Simulation summary

IrO2(110)-supported Ru_2 cluster (bare support), lowest-energy structure lying parallel to the surface by r2SCAN+rVV10 (remark: the thin slab distorts) -> shortest Ru-Ru bond length in the cluster 2.32 Å, shortest distance to a surface O atom 1.94 Å, Σq_Bader over the cluster atoms 1.20 e, Σm_Hirshfeld over the cluster atoms (spin only) 3.0 μB, adhesion energy of the cluster to the support, without cluster relaxation energy (positive = attractive) 7.38 eV
cluster of 5 Ru atoms on a 1L h-BN sheet, most stable 3D or vertical isomer by r2SCAN+rVV10 -> shortest Ru-Ru bond length in the cluster 2.24 Å, shortest distance to a surface N atom 2.20 Å, Σq_Bader over the cluster atoms 0.35 e, Σm_Hirshfeld over the cluster atoms (spin only) 0.1 μB, adhesion energy of the cluster to the support, without cluster relaxation energy (positive = attractive) 2.23 eV